Relaxed structures from a DFT study of interstitial H next to interstitial H in AlAs (F-43m)

They can include metastable forms, forms that only their symmetry keeps from distorting, and reference structures, such as a clean host or a free molecule. Many lattices were held, and may come from another functional. Learned potentials proposed many of the starting structures, and made any amorphous part.

A supercell with the defect (32 Al, 32 As and 2 H atoms), relaxed in r2SCAN:
66
Lattice="0 0 11.3573 0 11.3574 0 -11.3574 0 0" pbc="T T T"
Al -0.002 0 0
Al -8.528 2.838 0.003
Al -2.834 2.839 0.011
Al -11.349 5.679 0.002
Al -5.684 5.678 0.012
Al -8.515 8.517 0.001
Al -2.841 8.522 0.005
Al -5.676 11.351 0.006
As -9.939 1.416 1.42
As -4.26 1.417 1.418
As -7.113 4.26 1.419
As -1.406 4.259 1.419
As -9.938 7.101 1.42
As -4.26 7.101 1.42
As -7.098 9.936 1.421
As -1.42 9.938 1.419
Al -8.515 -0.001 2.841
Al -11.349 2.837 2.839
Al -5.684 2.838 2.827
Al -8.524 5.679 2.84
Al -2.833 5.678 2.827
Al -5.677 8.519 2.839
Al -0.001 8.517 2.84
Al -2.842 11.352 2.835
As -1.409 1.406 4.244
As -4.258 4.258 4.225
As -7.109 7.107 4.25
As -7.096 1.419 4.258
As -9.937 4.259 4.26
As -1.422 7.1 4.258
As -9.938 9.937 4.256
As -4.26 9.938 4.256
Al -8.518 2.837 5.677
Al -2.834 2.814 5.655
Al -11.354 5.683 5.675
Al -5.68 5.697 5.66
Al -8.524 8.517 5.678
Al -2.833 8.53 5.68
Al -5.684 11.345 5.679
Al -11.35 11.355 5.678
H -3.889 4.358 7
As -9.942 1.424 7.096
As -4.261 1.392 7.098
H -4.618 4.209 7.147
As -7.107 4.253 7.104
As -1.411 4.265 7.096
As -9.937 7.097 7.098
As -4.258 7.133 7.1
As -7.113 9.939 7.098
As -1.406 9.939 7.098
Al -0.002 2.839 8.519
Al -8.518 5.679 8.521
Al -2.835 5.704 8.545
Al -11.349 8.519 8.52
Al -5.684 8.53 8.52
Al -2.834 11.347 8.518
Al -8.53 11.355 8.517
Al -5.688 2.806 8.551
As -1.422 1.42 9.937
As -9.939 4.26 9.935
As -7.097 7.099 9.938
As -9.938 9.937 9.941
As -4.26 9.939 9.94
As -7.118 1.402 9.954
As -4.261 4.259 9.966
As -1.408 7.113 9.951

A supercell with the defect (32 Al, 32 As and 2 H atoms), relaxed in HSE06:
66
Lattice="0 0 11.3573 0 11.3574 0 -11.3574 0 0" pbc="T T T"
Al -0.002 0 0
Al -8.528 2.839 0.004
Al -2.834 2.84 0.01
Al -11.349 5.679 0.002
Al -5.684 5.678 0.012
Al -8.515 8.517 0.001
Al -2.842 8.522 0.005
Al -5.675 11.35 0.007
As -9.939 1.416 1.42
As -4.26 1.418 1.418
As -7.113 4.26 1.419
As -1.406 4.259 1.418
As -9.937 7.101 1.42
As -4.26 7.101 1.42
As -7.098 9.936 1.421
As -1.42 9.938 1.419
Al -8.515 -0.001 2.841
Al -11.35 2.837 2.839
Al -5.684 2.838 2.828
Al -8.524 5.679 2.84
Al -2.833 5.678 2.828
Al -5.677 8.518 2.84
Al -0.001 8.517 2.84
Al -2.842 11.352 2.835
As -1.409 1.407 4.245
As -4.257 4.257 4.226
As -7.097 1.42 4.258
As -9.937 4.259 4.26
As -7.108 7.106 4.251
As -1.422 7.099 4.258
As -9.938 9.937 4.256
As -4.26 9.938 4.256
Al -8.517 2.837 5.678
Al -2.835 2.815 5.656
Al -11.354 5.682 5.676
Al -5.677 5.695 5.662
Al -8.523 8.517 5.678
Al -2.833 8.53 5.68
Al -5.684 11.346 5.679
Al -11.35 11.355 5.677
H -3.886 4.365 6.993
As -9.942 1.425 7.096
As -4.262 1.394 7.098
H -4.617 4.209 7.147
As -7.105 4.252 7.105
As -1.413 4.265 7.096
As -9.937 7.097 7.098
As -4.258 7.131 7.1
As -7.113 9.939 7.098
As -1.406 9.939 7.098
Al -0.002 2.839 8.519
Al -8.517 5.679 8.521
Al -2.836 5.703 8.544
Al -11.35 8.518 8.52
Al -5.684 8.53 8.519
Al -2.834 11.348 8.517
Al -8.53 11.355 8.517
Al -5.689 2.804 8.553
As -1.423 1.42 9.937
As -9.939 4.26 9.935
As -7.097 7.099 9.938
As -9.939 9.937 9.941
As -4.26 9.939 9.939
As -7.118 1.401 9.956
As -4.262 4.259 9.964
As -1.408 7.113 9.951

A supercell with the defect (32 Al, 32 As and 2 H atoms), relaxed in PBEsol:
66
Lattice="0 0 11.3573 0 11.3574 0 -11.3574 0 0" pbc="T T T"
Al -0.002 0 0
Al -8.53 2.838 0.003
Al -2.833 2.841 0.01
Al -11.349 5.68 0.001
Al -5.684 5.678 0.012
Al -8.515 8.517 0.001
Al -2.842 8.522 0.005
Al -5.675 11.35 0.007
As -9.939 1.414 1.42
As -4.26 1.418 1.418
As -7.115 4.26 1.419
As -1.404 4.259 1.418
As -9.937 7.102 1.42
As -4.26 7.101 1.42
As -7.097 9.936 1.421
As -1.42 9.938 1.419
Al -11.349 2.836 2.84
Al -5.685 2.838 2.826
Al -8.524 5.68 2.841
Al -2.831 5.677 2.827
Al -5.677 8.517 2.84
Al -0.001 8.518 2.84
Al -8.515 11.356 2.841
Al -2.842 11.353 2.835
As -1.41 1.407 4.245
As -4.257 4.257 4.225
As -7.096 1.42 4.258
As -9.937 4.26 4.261
As -7.106 7.104 4.253
As -1.423 7.1 4.257
As -9.937 9.937 4.256
As -4.26 9.938 4.256
Al -11.349 -0.001 5.677
Al -8.516 2.837 5.678
Al -2.838 2.816 5.656
Al -11.355 5.683 5.674
Al -5.674 5.693 5.664
Al -8.523 8.516 5.678
Al -2.832 8.531 5.68
Al -5.684 11.345 5.679
H -3.875 4.364 6.993
As -9.943 1.427 7.096
As -4.262 1.394 7.098
As -7.101 4.251 7.107
As -1.416 4.267 7.093
As -9.937 7.096 7.098
As -4.257 7.132 7.1
As -7.115 9.939 7.097
As -1.404 9.939 7.098
H -4.633 4.2 7.154
Al -8.532 -0.001 8.517
Al -0.005 2.841 8.519
Al -8.516 5.679 8.521
Al -2.84 5.702 8.542
Al -11.349 8.518 8.521
Al -5.685 8.531 8.519
Al -2.833 11.348 8.517
Al -5.685 2.805 8.552
As -1.423 1.421 9.937
As -9.94 4.26 9.934
As -7.096 7.099 9.938
As -9.939 9.938 9.941
As -4.259 9.939 9.939
As -7.119 1.401 9.956
As -4.262 4.259 9.964
As -1.409 7.112 9.95

A supercell with the defect (32 Al, 32 As and 2 H atoms), relaxed in RPBE:
66
Lattice="0 0 11.3573 0 11.3574 0 -11.3574 0 0" pbc="T T T"
Al -0.003 -0.001 -0.001
Al -8.53 2.838 0.004
Al -2.833 2.84 0.011
Al -11.349 5.68 0.001
Al -5.684 5.678 0.012
Al -8.515 8.517 0.001
Al -2.842 8.522 0.005
Al -5.675 11.351 0.007
As -9.939 1.414 1.42
As -4.26 1.418 1.418
As -7.114 4.26 1.419
As -1.404 4.259 1.419
As -9.937 7.102 1.42
As -4.26 7.101 1.42
As -7.098 9.936 1.421
As -1.42 9.938 1.419
Al -11.349 2.836 2.839
Al -5.685 2.838 2.827
Al -8.524 5.68 2.84
Al -2.832 5.678 2.826
Al -5.677 8.518 2.84
Al -0.002 8.518 2.84
Al -8.515 11.356 2.841
Al -2.843 11.353 2.835
As -1.409 1.406 4.244
As -4.257 4.257 4.224
As -7.096 1.419 4.259
As -9.937 4.259 4.26
As -7.108 7.106 4.252
As -1.423 7.1 4.258
As -9.938 9.937 4.256
As -4.26 9.938 4.256
Al -8.517 2.837 5.677
Al -2.835 2.816 5.655
Al -11.353 5.684 5.674
Al -5.677 5.695 5.662
Al -8.524 8.517 5.678
Al -2.832 8.531 5.679
Al -5.684 11.345 5.679
Al -11.349 11.356 5.677
H -3.885 4.364 6.995
As -9.942 1.426 7.096
As -4.261 1.392 7.098
As -7.106 4.252 7.106
As -1.409 4.265 7.095
As -9.937 7.097 7.098
As -4.257 7.134 7.101
As -7.114 9.939 7.097
As -1.405 9.939 7.098
H -4.62 4.205 7.152
Al -8.531 -0.001 8.516
Al -0.003 2.839 8.52
Al -8.517 5.68 8.521
Al -2.836 5.703 8.543
Al -11.349 8.518 8.52
Al -5.686 8.531 8.52
Al -2.834 11.347 8.517
Al -5.688 2.805 8.552
As -1.423 1.42 9.937
As -9.939 4.26 9.935
As -7.096 7.099 9.938
As -9.938 9.937 9.941
As -4.26 9.939 9.939
As -7.119 1.401 9.956
As -4.261 4.259 9.966
As -1.408 7.113 9.951
